Formula	Symmetry	System	Method	Remark	Result
HfTiSi2	P21/m	(010) surface, 5.6 Å film	DFT-PBE	-	mean distance to the closest neighbouring atom 2.503 Å; film thickness (nucleus to nucleus) 3.975 Å; closest atom–atom distance 2.399 Å
BAs	P63/mmc, no. 194	free-standing 2D crystal, thickness of 4 layers	rev-vdW-DF2	-	mean distance to the closest neighbouring atom 1.958 Å; mean spacing of neighbouring layers 3.736 Å
CaMg2Sb2	P-3m1	(10-11) surface, 10.6 Å film	DFT-r2SCAN	-	mean distance to the closest neighbouring atom 2.857 Å; film thickness (nucleus to nucleus) 10.33 Å; closest atom–atom distance 2.741 Å
GeSiO4	P21	(001) surface, 7.0 Å film	DFT-PBEsol	-	mean distance to the closest neighbouring atom 1.627 Å; film thickness (nucleus to nucleus) 6.555 Å; closest atom–atom distance 1.621 Å
ordered Hf0.5Ti0.5O2(100) surface	P21, no. 4	thickness t = 14.6 Å	DFT-PBEsol	-	mean distance to the closest neighbouring atom 1.960 Å; film thickness (nucleus to nucleus) 13.97 Å; closest atom–atom distance 1.780 Å
indium sulfide (InS)	C2/m, no. 12	free-standing 2D crystal, 1-layer-thick film	PBE+D3(BJ)	-	mean distance to the closest neighbouring atom 2.538 Å; thickness d from the bottommost to the topmost atom 3.149 Å; a 3.906 Å; b lattice parameter 10.99 Å
potassium iron arsenide (KFe2As2)	I4/mmm, no. 139	(101) surface plane, thickness t = 7.1 Å	DFT-PBEsol	-	mean distance to the closest neighbouring atom 2.498 Å; film thickness (nucleus to nucleus) 6.147 Å; closest atom–atom distance 2.279 Å
intermetallic CoNi2Al3(110) surface	P4/mmm, no. 123	thickness t = 6.0 Å	DFT-PBEsol	-	mean distance to the closest neighbouring atom 2.428 Å; film thickness (nucleus to nucleus) 4.190 Å; closest atom–atom distance 2.383 Å
cinnabar CdTe(10-10) surface	P3121, no. 152	thickness t = 9.1 Å	DFT-PBEsol	-	mean distance to the closest neighbouring atom 2.759 Å; film thickness (nucleus to nucleus) 8.542 Å; closest atom–atom distance 2.704 Å
ε-FeSi(001) surface	-	thickness t = 8.8 Å	DFT-PBEsol	doubtful	mean distance to the closest neighbouring atom 2.284 Å; film thickness (nucleus to nucleus) 7.372 Å; closest atom–atom distance 2.261 Å
CdHgTe2	P3m1	(11-20) surface, 6.9 Å film	DFT-PBEsol	-	mean distance to the closest neighbouring atom 2.760 Å; film thickness (nucleus to nucleus) 4.967 Å; closest atom–atom distance 2.735 Å
indium aluminum gallium nitride (In3AlGa2N6)	P31m, no. 157	(10-10) surface plane, thickness t = 5.1 Å	DFT-PBE	-	mean distance to the closest neighbouring atom 1.945 Å; film thickness (nucleus to nucleus) 3.667 Å; closest atom–atom distance 1.867 Å